First-principles data

Calculations on a neutral vacant aluminum site in AlAuY in Pnma with r²SCAN yield a change of the net moment by a vacancy of 0.00 μB.